PBEsol gives NpCo2Si2 (space group I4/mmm) (remark: not the ground state) a volume of 14 Å³ per atom.

rVV10 gives C4H10O (space group P1) (at 3 GPa) a calculated smallest direct gap of 6.080 eV.

optB88-vdW gives Co3Ir (space group P3m1) a density of states within about 0.4 eV of the Fermi level of 1.218 states/eV per atom, a spin polarisation near the Fermi level of -13.88 % and a largest spin moment on one atom of 1.593 μB.

LAK predicts that LaCo2Zn2 (space group I4/mmm) (lattice fixed to that of LaPt2Zn2) has a magnetic moment of 0.5 μB per atom.